At the HSE06 level, the Ni interstitial in ordered In₀.₁₂₅Al₀.₈₇₅N in Cm, monoclinic (alloy with an ordered atomic arrangement) shows a closest nickel–nitrogen distance, charge state +2 of 2.01 Å, a closest nickel–nitrogen distance, charge state +1 of 1.85 Å and a closest nickel–nitrogen distance, charge state 0 of 1.94 Å. According to HSE06, Ni on the B site in BN in F4̄3m, cubic has a closest nickel–nitrogen distance, charge state +1 of 1.76 Å, a Ni off-site displacement, q = +1 of 0.01 Å, a closest nickel–nitrogen distance, charge state 0 of 1.78 Å, a Ni off-site displacement, q = 0 of 0.00 Å, a closest nickel–nitrogen distance, charge state -1 of 1.80 Å and a Ni off-site displacement, q = -1 of 0.08 Å. At the r2SCAN level, Ni on Ga's site in GaAl7N8 in Cm (an ordered alloy) shows a closest nickel–nitrogen distance, charge state +2 of 1.86 Å, a Ni off-site displacement, q = +2 of 0.03 Å, a closest nickel–nitrogen distance, charge state +1 of 1.89 Å, a Ni off-site displacement, q = +1 of 0.02 Å, a closest nickel–nitrogen distance, charge state 0 of 1.94 Å and a Ni off-site displacement, q = 0 of 0.00 Å. At the HSE06 level, the Ni interstitial in Al₃YN₄ in Cm, monoclinic (alloy with an ordered atomic arrangement) shows a closest nickel–nitrogen distance, charge state +2 of 2.02 Å, a closest nickel–nitrogen distance, charge state +1 of 1.98 Å and a closest nickel–nitrogen distance, charge state 0 of 1.86 Å. At the DD-RSH-CAM level, Ni on Ta's site in Ta3N5 in Cmcm (on the 8f site with 6 N neighbours at a mean 2.09 Å) shows a closest nickel–nitrogen distance, charge state -1 of 2.03 Å, a Ni off-site displacement, q = -1 of 0.09 Å, a closest nickel–nitrogen distance, charge state -2 of 2.03 Å, a Ni off-site displacement, q = -2 of 0.07 Å, a closest nickel–nitrogen distance, charge state -3 of 2.04 Å and a Ni off-site displacement, q = -3 of 0.01 Å.